First-principles data

According to r2SCAN, Zn3SnS2F6 [P-3m1, no. 164] has a bulk modulus of 45 GPa.

At the r2SCAN level, Zr2NiIn5 [P4_2/mnm, no. 136] shows a bulk modulus of 91 GPa.

According to r2SCAN, Ca3PtGa3Ge2 [P-62m] has a bulk modulus of 72 GPa.

At the r2SCAN level, CaZr2IrO8 [Cmmm, no. 65] shows a bulk modulus of 185 GPa.

At the r2SCAN level, HoAu3Al7 [R-3c] shows a bulk modulus of 115 GPa.

At the r2SCAN level, ScMnSi [P-62m, no. 189] shows a bulk modulus of 97 GPa.

According to r2SCAN+rVV10, PaTa6Cl18 [R-3, no. 148] has a bulk modulus of 20 GPa.

According to r2SCAN, HfGeF6 [Fm-3m, no. 225] has a bulk modulus of 65 GPa.

According to r2SCAN+rVV10, La4SnTe2Se [P2/m, no. 10] has a bulk modulus of 59 GPa.

According to r2SCAN, Ag2RhGa [P4/mmm] has a bulk modulus of 145 GPa.

According to r2SCAN, La3Pd3Au2 [P-62m, no. 189] has a bulk modulus of 88 GPa.

According to r2SCAN, Zr2NiAs2 [P6_3/mmc, no. 194] has a bulk modulus of 147 GPa.

According to r2SCAN, NbV2Al [Fm-3m, no. 225] has a bulk modulus of 144 GPa.

According to r2SCAN, Zr5CoBi3 [P6_3/mcm, no. 193] has a bulk modulus of 106 GPa.

According to r2SCAN+rVV10, C4H2KN3O [P21/c] has a bulk modulus of 21 GPa.

At the r2SCAN+U level, Fe2(TeO3)3 [Pnma, no. 62] shows a bulk modulus of 46 GPa.